First-principles data

compound; case; functional; remark; result
O interstitial near the amorphous HfO2/amorphous In3GaZn2O8 interface; 0.4 Å into the amorphous In3GaZn2O8 from interface 1, bonded to 1 Hf + 1 O + 2 Zn at charge 0, bonded to 2 In + 2 Zn at charge -2; HISS; "one site in one model; not converged with the cell's size; the same calculation in HSE06 missed its lab check"; Et − Ev (0/-2), a-In3GaZn2O8 2.01 eV
H interstitial near the amorphous Al2O3/amorphous In3GaZn2O8 interface; depth of 2.8 Å in amorphous In3GaZn2O8 from interface 1, 1 O neighbor(s) in charge state +1, 1 In and 1 Zn neighbor(s) in charge state -1; HISS; "one site in one model; a metastable level in HSE06; the same calculation in HSE06 missed its lab check"; Et − Ev (0/-1), a-In3GaZn2O8 1.74 eV